{"formula": "the reaction MoHCp(CO)3* → MoCp(CO)3* + H* on Mo(110) precovered with 9.1 CO per nm²", "case": "1.75 nm² cell", "xc": "rev-vdW-DF2", "remark": "this method missed its lab check on clean surfaces' barriers", "transition-state energy relative to the adsorbed reactant [eV]": 0.10, "change in apparent activation energy relative to the clean surface, both measured from the gas phase [eV]": 1.42}
{"formula": "reaction Ru(EtCp)2* → Ru(cyclo[C(CH2CH3)CCHCHCH])(EtCp)* + H* on Ru(10-15) precovered with 5.9 O per nm²", "case": "periodic surface cell of 1.69 square nanometres", "xc": "RPBE//rev-vdW-DF2", "remark": "the layer rearranges into a higher form than its reference, and a lower one may exist; an adsorbate's ring lies on the surface, and has nearly left its metal; an adsorbed state may be short-lived; the search may have missed a lower arrangement of the layer; the reactant is unbound in this method, so this means little", "transition-state energy relative to the adsorbed reactant [eV]": 0.60}